Calculated properties

At the B2GP-PLYP-D3(BJ)//ωB97X-D3(BJ) level, the gas-phase dissociative electron attachment e⁻ + SnMe(NMe2) → SnMe + NMe2⁻ (remark: not checked against measurements) shows a thermochemical threshold energy at 0 K of 2.33 eV. At the B2GP-PLYP-D3(BJ)//ωB97X-D3(BJ) level, the gas-phase dissociative ionization e⁻ + ZnMe(O2CH) → ZnMe + O2CH⁺ (rearranged) + 2 e⁻ (remark: not checked against measurements) shows a thermochemical threshold energy at 0 K of 12.11 eV. According to ωB97M-V//ωB97X-D3(BJ), the gas-phase dissociative ionization e⁻ + MoMeCl2 → MoCl2⁺ + CH3 + 2 e⁻ (remark: not checked against measurements) has a thermochemical threshold energy at 0 K of 11.15 eV. At the CCSD(T)//ωB97X-D3(BJ) level, the gas-phase dissociative ionization e⁻ + WO2(NH2) → WO2⁺ + NH2 + 2 e⁻ (remark: not checked against measurements) shows a thermochemical threshold energy at 0 K of 13.23 eV. According to r2SCAN-D4//ωB97X-D3(BJ), the gas-phase electron-impact dissociative ionization PbF + e⁻ → F⁺ + Pb + 2e⁻ (remark: not checked against measurements; an atom's spin-orbit lowering may be too small) has a thermochemical threshold energy at 0 K of 21.71 eV. According to r2SCAN-D4//ωB97X-D3(BJ), the gas-phase dissociative electron attachment e⁻ + GeMe2(NH2) → GeMe2 + NH2⁻ (remark: not checked against measurements; a structure keeps a stray imaginary mode) has a thermochemical threshold energy at 0 K of 2.05 eV. According to ωB97M-V//ωB97X-D3(BJ), the gas-phase dissociative ionization e⁻ + TeMe(SiH3) → TeMe⁺ + SiH3 + 2 e⁻ (remark: not checked against measurements) has a thermochemical threshold energy at 0 K of 10.95 eV. At the PBE0-D3(BJ)//ωB97X-D3(BJ) level, the gas-phase dissociative ionization e⁻ + ZnMe(NSi2H6) → ZnMe + NSi2H6⁺ (rearranged) + 2 e⁻ (remark: not checked against measurements) shows a thermochemical threshold energy at 0 K of 9.79 eV. According to r2SCAN-D4//ωB97X-D3(BJ), gas-phase negative ion formation via e⁻ + Nb(SiH3)Cl4 → Nb(SiH3)Cl3 + Cl⁻ (remark: not checked against measurements) has a thermochemical threshold energy at 0 K of -0.08 eV. At the PBE0-D3(BJ)//ωB97X-D3(BJ) level, the dissociative (e,2e) reaction of gas-phase COS leading to neutral CO and the S⁺ ion (remark: not checked against measurements) shows a thermochemical threshold energy at 0 K of 13.89 eV. At the CCSD(T)//ωB97X-D3(BJ) level, the gas-phase DEA reaction HfCl(OH)2 + e⁻ → Hf(OH)2⁻ + Cl (remark: not checked against measurements) shows a thermochemical threshold energy at 0 K of 4.82 eV. According to B2GP-PLYP-D3(BJ)//ωB97X-D3(BJ), the gas-phase dissociative ionization e⁻ + TaCl4(NC4H8) → TaCl4 + NC4H8⁺ (rearranged) + 2 e⁻ (ligand: pyrrolidino) (remark: not checked against measurements) has a thermochemical threshold energy at 0 K of 8.79 eV. At the CCSD(T)//ωB97X-D3(BJ) level, gas-phase negative ion formation via e⁻ + InOI → InO + I⁻ (remark: not checked against measurements) shows a thermochemical threshold energy at 0 K of -0.68 eV. According to PBE0-D3(BJ)//ωB97X-D3(BJ), the gas-phase dissociative ionization e⁻ + SnEtCl3 → SnEtCl2 + Cl⁺ + 2 e⁻ (remark: not checked against measurements) has a thermochemical threshold energy at 0 K of 16.65 eV. At the r2SCAN-D4//ωB97X-D3(BJ) level, the gas-phase dissociative electron attachment e⁻ + IrMeF2 → IrF2⁻ + CH3 (remark: not checked against measurements) shows a thermochemical threshold energy at 0 K of -0.01 eV. At the B2GP-PLYP-D3(BJ)//ωB97X-D3(BJ) level, the formation of the VBr⁺/O⁻ ion pair in electron collisions with free VOBr molecules (remark: not checked against measurements) shows a thermochemical threshold energy at 0 K of 12.63 eV. According to CCSD(T)//ωB97X-D3(BJ), the gas-phase dissociative electron attachment e⁻ + Si(OH)(OEt) → Si(OEt) + OH⁻ (remark: not checked against measurements) has a thermochemical threshold energy at 0 K of 3.55 eV. According to PBE0-D3(BJ)//ωB97X-D3(BJ), the gas-phase dissociative ionization e⁻ + Ir(hfac) → Ir + hfac⁺ (rearranged) + 2 e⁻ (hfac: hexafluoroacetylacetonato) (remark: not checked against measurements; includes a large, rough spin-orbit shift) has a thermochemical threshold energy at 0 K of 13.49 eV. According to r2SCAN-D4//ωB97X-D3(BJ), the gas-phase dissociative electron attachment e⁻ + TaCl → Ta + Cl⁻ (remark: not checked against measurements; a ground state's spin is unsure; an atom's spin-orbit lowering may be too small) has a thermochemical threshold energy at 0 K of 0.87 eV. At the CCSD(T)//ωB97X-D3(BJ) level, the dissociative (e,2e) ionization of gas-phase CoCl2(C2H4) to C2H4⁺ and neutral CoCl2 (remark: not checked against measurements) shows a thermochemical threshold energy at 0 K of 11.05 eV. At the PBE0-D3(BJ)//ωB97X-D3(BJ) level, the capture of a free electron by vapor-phase TiCl3(OAc) with dissociation to TiCl3⁻ + OAc (remark: not checked against measurements) shows a thermochemical threshold energy at 0 K of 1.81 eV. According to r2SCAN-D4//ωB97X-D3(BJ), the gas-phase dissociative electron attachment e⁻ + MoO2Cl(OMe) → MoO2(OMe) + Cl⁻ (remark: not checked against measurements) has a thermochemical threshold energy at 0 K of 0.89 eV. According to ωB97M-V//ωB97X-D3(BJ), the dipolar dissociation (DD) channel e⁻ + Sn(SH)3 → [SH]⁻ + [Sn(SH)2]⁺ + e⁻ (gas phase) (remark: not checked against measurements) has a thermochemical threshold energy at 0 K of 7.80 eV. At the r2SCAN-D4//ωB97X-D3(BJ) level, the gas-phase dissociative electron attachment e⁻ + FeCp(CO) → FeCp⁻ + CO (remark: not checked against measurements) shows a thermochemical threshold energy at 0 K of 1.48 eV.